compound  space group  system  method  remark  substitutional energy [eV]
LiTiIrSi  F-43m  Mg substituting for Li, 1 in 16  HSE  doubtful: it includes the strain energy of another functional's geometry  2.33
MgZnAl$_{4}$O$_{8}$  R3m  S dopant on an O site (S$_{\mathrm{O}}$) (next to 2 Al, 1 Mg and 1 Zn), site fraction 1/16  HSE  doubtful: it includes the strain energy of another functional's geometry  5.45
ScMnFe$_{4}$  F$\bar{4}$3m  Ru dopant on a Fe site (Ru$_{\mathrm{Fe}}$), site fraction 1/16  HSE  -  -0.67
GeAs$_{2}$Te$_{4}$  R$\bar{3}$m  In dopant on a Ge site (In$_{\mathrm{Ge}}$), site fraction 1/4  r2SCAN+rVV10  -  -0.48
arsenic(III) selenide  C2/m  Pd dopant on an As site (Pd$_{\mathrm{As}}$) (6-fold site), site fraction 1/12  optB88-vdW  doubtful: it includes the strain energy of another functional's geometry  0.03
KZn4P3  R-3m  S incorporated on the P sublattice (6-fold site), substituted fraction x = 1/12  r²SCAN  -  -0.12
La2Ir5B4  Fmmm  Co substituting for Ir (site 2 of 3), 1 in 15  HSE  doubtful: it includes the strain energy of another functional's geometry  1.33
Ca3Mg2Al7  C2/m  Hg substituting for Al (6-fold site), 1 in 21  LDA  doubtful: it includes the strain energy of another functional's geometry  -0.30